DFT results

missing arsenic atom near the interface of In0.5Ga0.5P coherently grown on GaAs(001), 4.9-Å depth into GaAs relative to interface 1, bonded to 4 Ga atoms / HSE06 (remark: one site in one model; the defect moves or rebonds away from this site; this method missed its lab check) / isotropic 69Ga hyperfine parameter at the most spin-polarized atom in charge state -2: -155.1 MHz
As vacancy close to the interface between Al2O3 and the cation-terminated (001) surface of In0.5Ga0.5As, 7.9 Å from interface 1 toward the In0.5Ga0.5As bulk, top cation-terminated (001) In0.5Ga0.5As/Al2O3 boundary, bonds to 2 Ga + 2 In / HSE06 (remark: one site in one model; this method missed its lab check) / isotropic 69Ga hyperfine parameter at the most spin-polarized atom in charge state 0: 1929.1 MHz
V_O–Cl pair near the SiO2/GaN heterointerface on the polar faces, 0.7 Å inside the a-SiO2 layer, measured from interface 1 with the Ga-face (0001) of GaN / HSE06 (remark: one site in one model; this method missed its lab check) / isotropic 69Ga hyperfine parameter at the most spin-polarized atom in charge state 0: 3321.0 MHz
nitrogen vacancy near the interface of (0001)-oriented GaN with Al2SiO5, d = 6.2 Å from interface 2 into GaN, (000-1) N-face of GaN abutting Al2SiO5, NN: 4 Ga / HSE06 (remark: one site in one model; this method missed its lab check) / isotropic 69Ga hyperfine parameter at the most spin-polarized atom in charge state 0: 864.1 MHz